Simulation summary

optB88-vdW predicts that Hf2VSe4Te2 (space group P3m1, No. 156) has a magnetization M of 0.13 μB/atom.